| compound | functional | remark | segregation energy from the Mo lattice interior, most stable bulk site as reference (negative = stable segregation) [eV] |
|---|---|---|---|
| N diffusion along the Σ3(112)[1-10] symmetric tilt GB in bcc Mo | RPBE | the same calculation in r2SCAN missed its lab check | -1.34 |